DFT results

We ran r2SCAN on a (110)-oriented Ta2VFe surface in P4/mmm (8.7 Å thick layer) and found that its electronic density of states near the Fermi level (within about 0.2 eV) is 0.942 states/eV per atom, its spin polarisation of the electronic states near the Fermi level is -9.27 % and its largest local spin magnetic moment μ_spin is 1.651 μ_B. We ran r2SCAN on Ag substituting for Mo (8-fold site) in Nb3WMo2Co7 in R3m (1 in 8) and found that its spin polarisation of the electronic states near the Fermi level is -20.54 % and its largest local spin magnetic moment μ_spin is 1.749 μ_B. When a Mo atom occupying a Si lattice site in eta-Fe5Si3 (1/12 substitution) is calculated with MACE-MPA-0 (machine-learned potential), the substitution energy is 2.62 eV. We ran HSE06 on a (010) thin film of Ta3Mo2Rh (roughly 13 Å in thickness, a {110} face of the cubic parent, outermost molybdenum substituted with tungsten) and found that its calculated energy gap is 0.00 eV. When a Nb atom occupying a Sn lattice site in CoSn2 (cobalt distannide) in I4/mcm (x_Nb = 25%) is calculated with r2SCAN, the cell length a is 6.174 Å, the c-axis lattice parameter is 5.440 Å, the ⟨d⟩ from the doped site to its 15 NNs is 3.098 Å and the change in cell volume per atom is -4.130 %. When a (010)-oriented SrCuMnTe3 surface in P21/m (8.3 Å thick layer) is calculated with LDA (remark: doubtful: it includes the strain energy of another functional's geometry), the γ_surf is 0.55 J m-2. When Sn5Ge4Si in Cm is calculated with r²SCAN+SOC, the electronic density of states near the Fermi level (within about 0.4 eV) is 0.059 states/eV per atom. When a Zr atom occupying a Sr lattice site in Sr2HfAlO6 in Fm-3m (1/8 substitution) is calculated with r2SCAN, the substitution energy is -3.82 eV. When the (101) surface of Ti6CSb2 in Fm-3m (19.1 Å film) is calculated with PBEsol, the average nearest-neighbor distance is 2.271 Å, the z_max − z_min of the slab's atomic positions is 17.12 Å and the minimum atomic pair distance r_min is 2.029 Å. We ran PBEsol on wolframite InTaO4 in P2/c and found that its minimum atomic pair distance r_min is 1.898 Å. We ran r²SCAN+D3(BJ) on a Bi atom occupying a Sb lattice site (site 1 of 2) in GeSbF5 in P1 (1/4 substitution) (remark: doubtful: it includes the strain energy of another functional's geometry) and found that its substitution energy is -0.48 eV. We ran r2SCAN on CuAlTeS in P-4 and found that its electron band mass is 0.20 m_0. We ran PBEsol on a neutral P vacancy (4-fold site) in CaP4 in P21/c (30-atom host supercell, Ca-rich regime) and found that its E_f is 0.86 eV. We ran HSE06 on a (110)-oriented HfV2O6 surface in C2/m (9.7 Å thick layer) and found that its largest local spin magnetic moment μ_spin is 0.803 μ_B. When NbCo in P63/mmc is calculated with PBEsol+SOC, the calculated energy gap is 0.00 eV. We ran r2SCAN on a (001)-oriented Au12Ge surface in Im-3 (3.8 Å thick layer) and found that its γ_surf is 0.95 J m-2.